First-principles data

Within r2SCAN, RbUF4 [Pnma] (remark: the magnetic order is undecided) is found to have a magnetic moment per atom of 0.00 μB/atom.

NiCO3 [R-3c] was studied in r2SCAN, where its magnetic moment per atom equals 0.00 μB/atom.

NaRh4SbAs2 [P4/mmm] was studied in r2SCAN, where its magnetic moment per atom equals 0.00 μB/atom.

BiBeCl5 [Pbcm] was studied in r2SCAN+rVV10, where its magnetic moment per atom equals 0.00 μB/atom.

CsKMnGa4O9 [Cm] was studied in r2SCAN+U, where its magnetic moment per atom equals 0.00 μB/atom.

Ag3Co2F7 [Cm] was studied in r2SCAN+U, where its magnetic moment per atom equals 0.00 μB/atom.

Cs2LiGaF6 [P-3m1] was studied in PBE0, where its magnetic moment per atom equals 0.00 μB/atom.

K2Ni2(SeO3)3 [R3m] was studied in r2SCAN, where its magnetic moment per atom equals 0.00 μB/atom.